Computed values

rigid-ion Morse (force field) predicts that ordered Zr0.25Ti0.75O2 in C222 (uniaxial strain ∥ [001]: -1.5%) has a volume of 12.1 Å³ per atom.